Relaxed structures from a DFT study of these cases:
- N on O's site with added H near the interface of amorphous HfO2 on amorphous InGa3Zn2O8
- N on O's site near the interface of amorphous HfO2 on amorphous InGa3Zn2O8

They can include metastable forms and reference structures, such as a clean host or a free molecule. Learned potentials proposed many of the starting structures, and made any amorphous part.

A periodic cell (Ga30HHf40In10NO159Zn20, charge +4), relaxed in r2SCAN:
261
Lattice="11 0 0 0 11 0 0 0 25.96" pbc="T T T"
O 6.373 8.246 0.018
Ga 0.895 4.788 0.227
O 0.608 1.227 0.362
Ga 1.86 9.242 0.582
O 4.55 5.646 0.689
O 0.691 7.838 0.744
O 4.357 10.911 0.663
O 10.276 5.737 0.946
O 3.521 8.385 0.929
Zn 4.798 1.834 0.98
In 9.744 2.366 1.108
O 7.665 9.893 1.374
O 1.863 5.421 1.721
O 7.234 5.798 1.663
Zn 7.279 0.799 1.755
Zn 7.117 7.884 1.837
In 9.775 9.776 1.886
O 1.026 10.254 1.925
Ga 1.413 1.209 2.114
O 3.17 1.946 2.143
O 6.228 2.559 2.142
Zn 5.768 4.514 2.09
Ga 4.553 9.706 2.121
Ga 0.535 6.703 2.292
O 9.114 7.728 2.31
O 0.607 2.953 2.372
O 9.336 0.799 2.494
Ga 8.922 5.504 2.53
In 3.488 6.7 2.493
O 8.894 3.633 2.562
Zn 2.688 3.755 2.711
O 5.269 7.998 2.876
O 5.79 10.998 3.025
O 1.723 7.796 3.176
O 4.293 4.841 3.371
O 3.357 10.106 3.462
Zn 7.565 2.774 3.646
O 10.605 5.713 3.563
Zn 4.078 0.952 3.684
Ga 1.524 9.607 3.735
Ga 0.227 3.998 3.883
O 1.198 0.684 4.037
O 10.331 9.584 4.028
O 8.158 6.003 4.247
In 10.111 0.757 4.508
In 9.096 7.874 4.477
Ga 6.778 10.581 4.5
O 1.954 4.201 4.574
Ga 5.5 7.803 4.728
O 7.143 8.814 4.696
O 3.515 6.826 4.873
O 8.047 0.916 4.952
O 10.295 2.909 5.035
O 6.636 3.488 5.118
O 3.724 1.927 5.24
Ga 3.529 4.974 5.174
Ga 7.239 5.129 5.534
O 1.679 9.291 5.606
O 5.922 6.368 5.758
O 5.926 0.159 6.029
In 1.954 1.175 5.983
Ga 2.807 7.976 6.098
Zn 5.111 2.803 6.171
O 9.767 7.834 6.445
O 4.62 8.617 6.368
O 10.863 0.273 6.527
Zn 0.028 9.271 6.619
Ga 7.509 1.039 6.785
Ga 10.51 3.324 6.802
O 4.128 4.445 6.871
Ga 4.79 10.296 7.147
O 1.118 2.572 7.317
O 10.549 5.061 7.348
O 7.959 5.151 7.262
O 3.103 0.005 7.4
Zn 5.712 7.179 7.449
O 6.347 2.249 7.597
O 9.14 2.243 7.554
Ga 9.152 6.558 7.603
O 2.099 7.366 7.689
O 8.367 10.698 7.835
Ga 10.011 0.564 8.183
Zn 1.003 5.837 8.168
O 7.443 7.567 8.324
In 7.76 3.543 8.619
O 0.422 9.823 8.648
O 5.82 10.296 8.677
Ga 4.321 4.62 8.773
Ga 7.495 9.354 8.893
Ga 2.236 10.312 8.868
Zn 1.9 2.586 8.989
O 4.631 6.581 8.956
Zn 5.553 1.421 9.201
O 10.231 6.922 9.177
O 3.867 2.862 9.265
Ga 2.891 7.357 9.421
O 3.501 9.129 9.511
O 2.428 5.444 9.567
O 6.123 4.523 9.685
O 2.086 0.748 9.978
O 10.038 1.005 10.012
Ga 10.762 8.687 9.994
O 7.273 1.956 10.056
O 8.973 9.293 10.188
In 6.402 6.558 10.258
O 8.916 4.161 10.397
Ga 9.609 5.882 10.59
O 1.373 7.832 10.598
O 6.442 8.742 10.606
O 1.176 3.131 10.708
Ga 4.865 9.81 10.668
O 4.944 0.629 10.845
Ga 8.437 0.849 10.933
Zn 0.611 0.457 11.118
In 3.431 1.951 11.238
Ga 1.865 4.809 11.257
O 8.228 6.784 11.348
Zn 7.225 3.415 11.431
O 0.061 5.358 11.598
In 10.356 3.114 11.845
Ga 7.99 8.754 11.755
O 0.171 9.679 11.848
O 3.391 3.955 11.938
O 5.275 6.387 12.021
O 7.891 10.664 12.239
O 4.303 9.198 12.326
O 8.507 2.101 12.397
Ga 1.158 8.133 12.477
O 0.101 1.331 12.797
Ga 4.648 4.909 12.792
O 2.046 6.392 12.92
O 2.885 0.994 12.992
H 8.638 5.139 12.953
N 6.187 3.67 13.15
Zn 5.583 7.965 13.11
O 10.515 7.532 13.298
O 9.269 4.536 13.386
O 0.88 3.711 13.495
O 7.463 8.333 13.476
Zn 10.492 10.506 13.463
Zn 3.396 10.209 13.611
Hf 0.185 5.635 13.723
O 5.953 2.402 13.791
Hf 7.639 0.9 13.932
Hf 1.593 1.946 14.146
O 1.967 8.697 14.146
O 6.743 4.457 14.227
O 4.125 5.283 14.548
Zn 8.919 7.732 14.529
Hf 3.006 7.003 14.817
O 9.109 10.82 14.796
O 0.732 0.117 15.017
O 4.857 7.996 14.952
O 6.161 10.885 15.06
O 8.675 2.305 15.219
O 9.693 6.019 15.304
O 3.436 2.494 15.401
O 1.381 5.808 15.404
Hf 8.524 4.303 15.466
O 3.301 10.528 15.54
Hf 5.143 3.841 15.641
O 0.746 2.44 16.008
Hf 10.153 1.097 16.146
Hf 6.064 9.046 16.136
Hf 4.664 0.771 16.27
O 7.84 8.204 16.265
Hf 1.434 9.583 16.273
O 6.905 4.997 16.542
O 2.648 7.85 16.64
O 10.85 8.022 16.685
O 5.935 2.338 16.773
Hf 0.064 5.99 16.927
O 9.839 4.292 17.036
Hf 2.304 3.057 17.213
O 4.16 4.194 17.344
O 10.61 10.455 17.326
O 5.455 10.449 17.633
O 5.379 7.761 17.708
Hf 9.229 8.744 17.762
O 3.675 1.65 17.91
O 2.348 10.1 17.948
O 9.649 1.781 17.968
O 1.481 4.728 17.96
Hf 6.628 6.233 18.066
O 8.119 10.371 18.226
Hf 3.412 8.202 18.54
O 1.326 2.062 18.674
O 8.32 7.03 18.688
Hf 5.257 2.97 18.819
Hf 10.428 3.503 18.905
O 10.699 5.933 18.941
O 1.548 7.756 19.229
Hf 9.89 0.253 19.333
O 5.946 4.926 19.316
Hf 2.723 0.544 19.428
Hf 6.561 0.054 19.536
O 3.647 6.393 19.52
O 6.968 2.191 19.637
O 10.029 8.988 19.585
O 8.809 4.364 19.806
Hf 1.638 5.773 19.922
O 4.76 1.024 20.012
O 3.516 9.552 20.092
O 0.784 10.891 20.193
O 9.972 2.044 20.446
O 4.146 3.456 20.405
O 0.684 3.997 20.483
Hf 9.409 6.253 20.479
O 8.325 0.089 20.643
Hf 0.797 8.906 20.744
O 6.243 9.674 20.965
O 2.45 1.597 21.216
Hf 4.618 5.314 21.181
Hf 7.781 3.255 21.31
O 0.258 6.826 21.327
O 8.198 7.574 21.395
Hf 0.61 2.218 21.595
O 2.59 5.648 21.717
O 6.578 4.833 21.827
O 5.304 7.141 21.937
Hf 4.42 9.042 21.92
Hf 8.199 9.546 21.981
Hf 4.279 2.028 22.077
O 2.307 8.461 22.133
O 10.32 9.477 22.102
O 9.004 5.214 22.22
O 6.311 2.135 22.417
O 4.31 10.958 22.541
O 4.229 3.989 22.885
Hf 7.201 6.542 22.902
O 8.757 2.674 22.99
Hf 1.654 6.76 23.145
O 0.51 3.403 23.177
O 0.489 0.869 23.256
O 7.229 8.584 23.536
O 8.725 10.666 23.651
Hf 9.67 4.303 23.938
O 0.345 8.165 24.025
O 4.319 8.875 24.036
Hf 10.747 10.133 23.955
O 3.219 1.68 24.05
Hf 7.164 2.082 24.399
O 5.846 5.895 24.426
O 3.148 6.327 24.39
O 0.338 5.724 24.499
O 8.627 6.316 24.516
Hf 3.956 10.817 24.591
O 6.102 0.223 24.657
Hf 1.304 2.143 24.7
Hf 4.174 4.414 24.833
O 1.937 10.215 24.983
O 8.055 3.804 25.103
Hf 7.504 9.885 25.234
O 5.453 2.915 25.352
Hf 10.205 7.269 25.442
Hf 4.682 7.394 25.386
O 2.361 3.779 25.5
O 10.707 3.427 25.554
O 9.634 9.302 25.632
Zn 7.254 5.411 25.773
O 8.21 1.175 25.919

A periodic cell (Ga30HHf40In10NO159Zn20, charge +4), relaxed in r2SCAN:
261
Lattice="11 0 0 0 11 0 0 0 25.96" pbc="T T T"
O 6.364 8.251 0.013
Ga 0.886 4.796 0.217
O 0.601 1.231 0.357
Ga 1.849 9.247 0.577
O 4.54 5.653 0.686
O 0.679 7.845 0.74
O 4.347 10.917 0.658
O 10.264 5.744 0.941
O 3.511 8.39 0.924
Zn 4.788 1.839 0.974
In 9.735 2.369 1.102
O 7.655 9.897 1.371
Zn 7.269 0.804 1.747
O 1.85 5.424 1.717
O 7.224 5.802 1.658
Zn 7.106 7.888 1.832
In 9.765 9.776 1.884
O 1.017 10.258 1.924
Ga 1.403 1.211 2.111
O 3.16 1.948 2.143
O 6.216 2.566 2.136
Zn 5.753 4.521 2.082
Ga 4.543 9.711 2.115
Ga 0.522 6.708 2.287
O 9.102 7.731 2.313
O 0.595 2.951 2.37
O 9.329 0.801 2.487
Ga 8.913 5.508 2.525
In 3.477 6.704 2.483
O 8.884 3.636 2.558
Zn 2.674 3.759 2.702
O 5.257 8.002 2.871
O 5.78 0.005 3.021
O 1.712 7.8 3.171
O 4.277 4.844 3.366
O 3.35 10.109 3.461
Zn 7.549 2.783 3.638
O 10.596 5.715 3.559
Zn 4.066 0.958 3.683
Ga 1.519 9.609 3.734
Ga 0.214 3.998 3.877
O 1.191 0.685 4.039
O 10.316 9.587 4.032
O 8.149 6.004 4.244
In 10.102 0.761 4.498
In 9.078 7.877 4.48
Ga 6.772 10.586 4.491
O 1.942 4.186 4.571
Ga 5.48 7.808 4.723
O 7.125 8.818 4.697
O 8.036 0.926 4.941
O 3.495 6.827 4.87
O 10.28 2.911 5.031
O 6.621 3.492 5.114
Ga 3.507 4.978 5.17
O 3.72 1.908 5.258
Ga 7.228 5.132 5.529
O 1.667 9.288 5.605
O 5.908 6.369 5.747
O 5.925 0.163 6.025
In 1.937 1.183 5.987
Ga 2.778 7.96 6.104
Zn 5.089 2.829 6.174
O 4.594 8.617 6.361
O 10.847 0.279 6.523
O 9.744 7.841 6.453
Zn 0.009 9.276 6.601
Ga 7.5 1.065 6.77
Ga 10.49 3.33 6.796
O 4.101 4.462 6.873
Ga 4.766 10.307 7.11
O 7.963 5.146 7.25
O 1.091 2.57 7.325
O 10.551 5.066 7.34
Zn 5.686 7.171 7.437
O 3.085 10.996 7.407
O 6.339 2.264 7.588
O 9.12 2.252 7.554
Ga 9.165 6.54 7.604
O 2.061 7.339 7.688
O 8.348 10.713 7.82
Ga 9.997 0.576 8.177
Zn 0.984 5.782 8.254
O 7.427 7.559 8.303
In 7.743 3.563 8.628
O 0.406 9.816 8.631
O 5.8 10.259 8.651
Ga 4.28 4.621 8.789
Ga 7.519 9.341 8.846
O 4.602 6.601 8.95
Ga 2.209 10.304 8.868
Zn 1.86 2.602 9.001
Zn 5.511 1.53 9.205
O 3.848 2.83 9.211
O 10.212 6.893 9.203
Ga 2.857 7.327 9.401
O 3.46 9.113 9.548
O 6.088 4.55 9.643
O 2.411 5.425 9.619
O 2.056 0.732 9.983
O 10.017 1.013 10.008
Ga 10.746 8.668 9.959
O 7.247 1.999 10.07
O 8.978 9.31 10.147
In 6.39 6.566 10.23
O 8.89 4.176 10.421
Ga 4.946 9.856 10.453
O 1.353 7.844 10.59
O 6.444 8.748 10.587
O 1.207 3.113 10.742
Ga 9.578 5.892 10.664
O 4.937 0.626 10.822
Ga 8.408 0.869 10.923
Zn 0.573 0.468 11.128
In 3.404 1.937 11.218
O 8.191 6.85 11.314
Ga 1.904 4.772 11.406
Zn 7.297 3.442 11.482
O 0.04 5.329 11.619
Ga 8.003 8.791 11.721
O 3.574 3.966 11.763
In 10.357 3.129 11.884
O 0.154 9.682 11.868
O 5.224 6.45 12.007
H 3.772 8.417 12.017
O 7.84 10.672 12.2
O 4.32 9.177 12.263
O 8.516 2.074 12.409
Ga 1.096 8.088 12.469
O 0.155 1.389 12.834
Ga 4.698 4.907 12.775
O 2.107 6.394 12.865
O 2.935 0.958 12.993
N 6.246 3.711 13.147
Zn 5.757 7.82 13.214
O 10.527 7.463 13.292
O 1.314 3.811 13.352
O 7.534 8.398 13.472
Zn 10.58 10.537 13.495
O 9.634 4.223 13.638
Hf 0.151 5.562 13.743
Zn 3.322 10.193 13.656
O 5.985 2.459 13.819
Hf 7.658 0.879 13.95
Hf 1.687 2.029 14.121
O 2.01 8.679 14.079
O 6.822 4.506 14.197
O 4.159 5.263 14.529
Zn 8.927 7.709 14.533
Hf 2.998 6.955 14.805
O 9.157 10.806 14.767
O 4.854 7.987 14.914
O 0.803 0.107 15.043
O 6.163 10.89 15.057
O 8.62 2.222 15.292
O 9.671 6.071 15.33
O 3.469 2.465 15.401
Hf 8.612 4.255 15.382
O 1.38 5.79 15.401
Hf 5.242 3.867 15.648
O 3.377 10.447 15.578
O 0.76 2.493 15.934
Hf 10.192 1.103 16.127
Hf 6.017 9.064 16.157
Hf 4.667 0.796 16.268
O 7.797 8.242 16.27
Hf 1.429 9.572 16.299
O 6.907 5.001 16.52
O 2.65 7.837 16.625
O 10.854 8.041 16.684
O 5.951 2.339 16.788
Hf 0.062 6.001 16.927
O 9.88 4.288 17.013
Hf 2.318 3.079 17.189
O 4.175 4.2 17.32
O 10.608 10.461 17.321
O 5.36 7.755 17.699
Hf 9.214 8.758 17.748
O 5.464 10.469 17.652
O 3.678 1.663 17.907
O 9.676 1.786 17.952
O 1.499 4.745 17.956
Hf 6.637 6.232 18.036
O 2.338 10.1 17.958
O 8.123 10.389 18.232
Hf 3.405 8.194 18.54
O 1.331 2.072 18.633
O 8.326 7.036 18.668
Hf 5.259 2.987 18.812
Hf 10.428 3.51 18.89
O 10.698 5.927 18.938
O 1.54 7.756 19.22
Hf 9.882 0.262 19.322
O 5.947 4.941 19.302
Hf 2.72 0.558 19.421
Hf 6.556 0.068 19.537
O 3.641 6.395 19.521
O 6.965 2.202 19.637
O 10.025 8.992 19.573
O 8.806 4.37 19.795
Hf 1.633 5.771 19.919
O 4.753 1.034 20.017
O 3.518 9.552 20.083
O 0.779 10.902 20.184
O 9.965 2.053 20.436
O 4.142 3.468 20.397
O 0.688 3.993 20.473
Hf 9.402 6.259 20.468
O 8.322 0.098 20.645
Hf 0.786 8.914 20.732
O 6.238 9.684 20.966
O 2.44 1.611 21.204
Hf 4.614 5.322 21.175
Hf 7.78 3.264 21.303
O 0.25 6.83 21.32
O 8.191 7.58 21.386
Hf 0.598 2.221 21.591
O 2.585 5.653 21.716
O 6.572 4.841 21.82
O 5.298 7.149 21.936
Hf 4.414 9.05 21.912
Hf 8.193 9.553 21.975
Hf 4.273 2.035 22.066
O 2.298 8.468 22.124
O 10.315 9.483 22.096
O 8.998 5.217 22.211
O 6.304 2.144 22.413
O 4.298 10.966 22.536
O 4.223 3.995 22.878
Hf 7.193 6.549 22.894
O 8.751 2.679 22.985
Hf 1.647 6.769 23.136
O 0.501 3.408 23.172
O 0.483 0.873 23.252
O 7.224 8.588 23.532
O 8.719 10.671 23.648
Hf 9.662 4.308 23.931
Hf 10.739 10.138 23.949
O 3.21 1.687 24.045
O 0.337 8.172 24.02
O 4.31 8.882 24.031
Hf 7.155 2.088 24.392
O 5.837 5.9 24.421
O 3.139 6.333 24.385
O 0.33 5.731 24.493
O 8.619 6.319 24.509
Hf 3.947 10.824 24.584
O 6.093 0.228 24.652
Hf 1.296 2.149 24.695
Hf 4.166 4.42 24.825
O 1.929 10.22 24.979
O 8.046 3.808 25.097
Hf 7.496 9.89 25.229
O 5.444 2.921 25.347
Hf 10.195 7.274 25.434
Hf 4.673 7.4 25.379
O 2.353 3.785 25.495
O 10.698 3.433 25.55
O 9.624 9.306 25.628
Zn 7.246 5.416 25.767
O 8.201 1.18 25.914

A periodic cell (Ga30HHf40In10NO159Zn20, charge +3, net moment 1 μB), relaxed in r2SCAN:
261
Lattice="11 0 0 0 11 0 0 0 25.96" pbc="T T T"
Ga 0.909 4.822 0.212
O 0.635 1.267 0.393
Ga 1.855 9.291 0.57
O 4.554 5.691 0.702
O 0.681 7.894 0.723
O 4.336 10.953 0.671
O 10.276 5.783 0.929
O 3.519 8.424 0.915
Zn 4.789 1.866 0.998
In 9.752 2.401 1.117
O 7.675 9.917 1.335
Zn 7.283 0.821 1.728
O 1.857 5.464 1.709
O 7.234 5.846 1.669
Zn 7.125 7.932 1.816
In 9.775 9.816 1.862
O 1.019 10.288 1.929
Ga 1.415 1.249 2.137
O 6.238 2.595 2.138
Zn 5.759 4.554 2.072
Ga 4.538 9.747 2.116
O 3.171 1.985 2.174
Ga 0.518 6.746 2.267
O 9.123 7.772 2.315
O 0.605 2.991 2.389
O 9.326 0.834 2.498
Ga 8.922 5.548 2.527
In 3.479 6.743 2.473
O 8.897 3.676 2.563
Zn 2.674 3.801 2.706
O 5.264 8.044 2.857
O 5.786 0.036 3.011
O 1.709 7.834 3.155
O 4.281 4.889 3.365
O 3.348 10.134 3.468
Zn 7.56 2.82 3.639
O 10.604 5.755 3.553
Zn 4.065 0.977 3.706
Ga 1.506 9.637 3.732
Ga 0.213 4.04 3.889
O 1.186 0.723 4.05
O 10.314 9.633 4.026
O 8.169 6.044 4.255
In 10.1 0.795 4.516
In 9.089 7.923 4.48
Ga 6.774 10.63 4.489
O 1.944 4.238 4.569
Ga 5.479 7.865 4.708
O 7.131 8.863 4.686
O 3.485 6.885 4.869
O 8.038 0.963 4.958
O 10.27 2.953 5.037
O 6.623 3.536 5.109
Ga 3.51 5.035 5.157
O 3.708 1.93 5.274
Ga 7.222 5.179 5.526
O 1.637 9.329 5.597
O 5.902 6.42 5.72
O 5.908 0.21 6.008
In 1.918 1.222 6.005
Ga 2.776 8.028 6.102
Zn 5.089 2.861 6.161
O 4.592 8.68 6.342
O 9.738 7.897 6.459
O 10.832 0.338 6.56
Zn 0 9.337 6.636
Ga 7.486 1.085 6.785
Ga 10.472 3.385 6.803
O 4.116 4.504 6.838
Ga 4.752 10.365 7.12
O 1.091 2.653 7.305
O 10.524 5.136 7.306
O 7.927 5.205 7.263
O 3.047 0.01 7.405
Zn 5.67 7.232 7.407
O 6.331 2.301 7.585
O 9.126 2.304 7.588
Ga 9.121 6.609 7.606
O 2.046 7.464 7.701
O 8.341 10.761 7.848
Ga 9.974 0.625 8.243
Zn 0.948 5.911 8.189
O 7.393 7.647 8.286
In 7.708 3.596 8.623
O 5.773 10.388 8.644
Ga 4.275 4.656 8.744
O 0.363 9.883 8.667
O 4.564 6.639 8.889
Ga 7.438 9.428 8.886
Ga 2.197 10.335 8.893
Zn 1.834 2.645 8.988
Zn 5.508 1.487 9.186
O 3.817 2.873 9.162
O 10.182 6.932 9.199
Ga 2.859 7.403 9.427
O 6.061 4.615 9.618
O 2.362 5.498 9.551
O 3.459 9.179 9.596
O 1.993 0.781 9.974
Ga 10.699 8.712 9.98
O 9.953 1.064 10.108
O 7.236 2.01 10.074
In 6.346 6.66 10.175
O 8.939 9.353 10.181
O 8.918 4.161 10.387
Ga 9.566 5.896 10.649
O 1.307 7.883 10.579
O 6.418 8.845 10.554
Ga 4.842 9.89 10.715
O 4.893 0.715 10.833
O 1.199 3.143 10.756
Ga 8.316 0.856 11.022
Zn 0.561 0.468 11.174
In 3.348 2.016 11.185
O 8.155 6.841 11.247
Ga 1.863 4.854 11.286
Zn 7.305 3.442 11.455
O 0.025 5.307 11.608
O 3.538 4.069 11.651
Ga 7.955 8.773 11.733
In 10.28 3.086 11.808
O 5.053 6.747 11.859
O 0.113 9.701 11.904
O 7.763 10.636 12.283
O 4.404 9.388 12.433
O 8.322 2.051 12.521
Ga 4.67 5.143 12.485
Ga 1.104 8.112 12.46
N 6.33 4.298 12.841
O 2.088 6.407 12.821
O 2.854 1.041 12.944
O 0.061 1.423 12.851
Zn 5.615 8.111 13.195
O 10.537 7.431 13.277
O 7.513 8.263 13.443
O 1.478 3.826 13.509
Zn 10.428 10.532 13.5
O 9.686 4.151 13.59
Hf 0.205 5.532 13.724
Zn 3.345 10.295 13.65
Hf 7.508 0.788 14.101
H 3.028 4.546 14.097
O 6.747 4.493 14.097
O 1.974 8.711 14.097
Hf 1.616 1.967 14.173
O 3.893 5.03 14.311
Zn 8.91 7.573 14.493
Hf 3.005 7.103 14.766
O 9.03 10.744 14.833
O 5.856 1.971 14.91
O 0.629 0.06 15.046
O 4.922 7.729 14.995
O 6.171 10.487 15.177
O 8.588 2.176 15.325
O 9.78 5.95 15.287
O 3.337 2.514 15.402
Hf 8.664 4.18 15.356
O 1.461 5.84 15.38
Hf 5.164 3.734 15.473
O 3.156 10.623 15.55
O 0.693 2.416 16.012
Hf 10.101 1.062 16.164
Hf 4.74 0.627 16.266
O 7.895 7.716 16.275
Hf 1.393 9.573 16.305
Hf 6.184 8.816 16.358
O 6.918 4.612 16.468
O 2.689 7.9 16.598
O 10.865 7.969 16.684
Hf 0.133 5.947 16.905
O 9.88 4.242 17.022
Hf 2.297 2.934 17.224
O 4.409 3.871 17.286
O 10.421 10.408 17.348
O 4.899 9.89 17.581
O 6.114 1.308 17.665
O 5.444 7.368 17.724
Hf 9.171 8.6 17.75
O 3.602 1.525 17.895
O 1.643 4.702 17.908
O 7.543 9.796 17.87
O 9.595 1.721 18.009
Hf 6.797 5.964 17.98
O 2.168 10.074 18.013
Hf 3.563 8.231 18.454
O 1.209 1.955 18.664
O 8.38 6.909 18.752
Hf 5.325 2.819 18.898
Hf 10.418 3.448 18.912
O 10.77 5.854 18.918
O 1.657 7.706 19.178
Hf 6.588 0.076 19.328
Hf 10.164 0.228 19.332
O 6.019 4.82 19.316
Hf 2.786 0.469 19.465
O 3.716 6.361 19.51
O 10.13 8.959 19.485
O 8.839 4.329 19.823
O 7.024 2.168 19.876
Hf 1.726 5.744 19.865
O 4.78 0.976 20.052
O 3.514 9.515 20.098
O 0.901 10.851 20.312
O 8.412 10.885 20.254
O 4.186 3.422 20.439
O 0.721 3.974 20.447
O 10.023 1.985 20.495
Hf 9.472 6.218 20.476
Hf 0.892 8.828 20.687
O 6.257 9.717 20.925
Hf 4.655 5.316 21.134
O 2.487 1.616 21.206
O 0.315 6.816 21.292
Hf 7.796 3.289 21.381
O 8.264 7.569 21.388
Hf 0.664 2.248 21.607
O 2.625 5.628 21.695
O 6.595 4.87 21.845
O 5.327 7.148 21.928
Hf 4.486 9.063 21.901
Hf 8.18 9.55 21.863
O 10.328 9.489 22
Hf 4.307 2.035 22.097
O 2.352 8.437 22.132
O 9.043 5.204 22.224
O 6.321 2.182 22.523
O 4.327 10.969 22.555
O 4.244 4.004 22.895
Hf 7.205 6.577 22.886
O 8.779 2.684 23.056
Hf 1.688 6.752 23.111
O 0.536 3.428 23.193
O 0.5 0.89 23.267
O 7.205 8.621 23.463
O 8.71 10.67 23.544
Hf 10.719 10.137 23.845
Hf 9.686 4.319 23.96
O 0.352 8.175 23.963
O 4.341 8.892 24.031
O 3.233 1.698 24.059
Hf 7.163 2.131 24.45
O 5.857 5.92 24.43
O 3.164 6.343 24.388
O 0.359 5.747 24.495
O 8.633 6.357 24.501
Hf 3.958 10.827 24.59
O 6.112 0.253 24.694
Hf 1.319 2.151 24.715
Hf 4.183 4.44 24.822
O 1.952 10.247 24.97
O 8.075 3.847 25.152
Hf 7.517 9.897 25.173
O 5.455 2.958 25.395
Hf 10.225 7.306 25.398
Hf 4.69 7.419 25.379
O 2.376 3.798 25.507
O 10.728 3.45 25.567
O 9.633 9.335 25.565
Zn 7.269 5.47 25.774
O 8.257 1.188 25.911
O 6.402 8.263 25.939
